* YNi4Rh in F-43m: r²SCAN nearest neighbours (Ni–Ni) 2.39 Å, nearest neighbours (Ni–Rh) 2.84 Å, nearest neighbours (Y–Ni) 2.84 Å
* VAlAsO in No. 129: r²SCAN mean interband ε2 from 800 to 2500 nm 7.8